DFT results

r2SCAN+rVV10 gives hexagonal BaZn3Al2 (P6/mmm, No. 191) an atomic volume of 20.1 Å^3/atom.
DFT (r2SCAN) gives a (0001)-oriented hexagonal GdMn6Ge6 surface (P6/mmm, No. 191) a surface energy of 1.55 J m⁻².
DFT (r2SCAN) gives pyrochlore Dy2V2O7 (remark: 4f moments left out) a magnetization M of 0.18 μB per atom.
DFT (r2SCAN) gives a (111)-oriented monoclinic Ca2Mg2As2O surface (C2/m, No. 12) an ionization potential (IP) of 4.04 eV.
DFT (r2SCAN) predicts that hexagonal SrIn2As2 (P63/mmc, No. 194) has a magnetization M of 0.00 μB per atom.
a fit to the RPA's screening (on r2SCAN's bands) gives MgO (magnesium oxide) a screening parameter μ of 1.45 Å⁻¹.
r2SCAN+rVV10 predicts that trigonal Y2ScS3 (P-3m1, No. 164) has a ρ of 4.46 g/cm^3, an energy above the convex hull of competing phases of 17 meV per atom, a cohesive energy of 5.92 eV/atom and a total density of states (TDOS) at EF of 0.47 per eV per atom.
r2SCAN, on the structure from HSEsol predicts that orthorhombic Ba3Al2As4 (Pnma, No. 62) has a high-frequency dielectric constant calculated with r2SCAN of 8.56.
r2SCAN+rVV10, for the best-conducting or the mean polarisation predicts that monoclinic BiFeO (P2/c, No. 13) (remark: above a zero of ε1 at 5.08 eV that is too damped to count) has a lowest plasmon energy for the most conductive or the average polarisation of 11.20 eV.
phonons at Γ and the response to a field (r2SCAN+rVV10) gives trigonal Bi4In2S9 (P-3c1, No. 165) an AMSET input static dielectric constant ε0 of 37.1 and an effective polar phonon frequency in energy units of 32 meV.
r2SCAN+rVV10 gives B2 YAg a magnetization M of 0.00 μB per atom.
derived from displacements and Berry phases for the dielectric response (r2SCAN+U) predicts that Na2CoGeO4 (Pmn21) has an average polar-mode frequency ⟨ω⟩ of 329 cm⁻¹.